DFT results

Sc$_{5}$As$_{4}$S (I4/m), $\mathrm{Sb_{As}}$, substitution level 1/16; r2SCAN+SOC; density of electronic states g(E) within roughly 0.4 eV on either side of the Fermi level: 0.242 states/eV per atom
ZrS (P4/nmm), $\mathrm{Br_{S}}$, substitution level 1/16; PBEsol; density of electronic states g(E) within roughly 0.4 eV on either side of the Fermi level: 0.578 states/eV per atom
Ti3Pt (Pm-3n), Cd substituting for Ti, 8.33% Cd; HSE06; density of electronic states g(E) within roughly 0.4 eV on either side of the Fermi level: 0.726 states/eV per atom
Sr$_{3}$Pt$_{4}$Ge$_{2}$ (C2/m), $\mathrm{K_{Sr}}$ (12-fold site), substitution level 1/9; r²SCAN; density of electronic states g(E) within roughly 0.4 eV on either side of the Fermi level: 0.408 states/eV per atom